Calculated properties

According to CCSD(T)//PBE0-D3(BJ), the gas-phase reaction Si(CH2SiMe3)(OMe)3 → Si(OMe)3 + CH2SiMe3 has a bond dissociation enthalpy at 298 K of 411.8 kJ/mol.

According to PBEsol on HSE06 geometries, interstitial C in zinc-blende SiGe (F-43m) (an ordered alloy, charge +1, spin 1/2, about C2v symmetry, nucleus: Si with 4 Ge at 2.39 to 2.40 Å, 9.17 Å from the atom with the most spin, mean of 4 alike) (remark: sensitive to the k-mesh) has a net spin on the atom (in its Voronoi cell) of 0.004 electrons.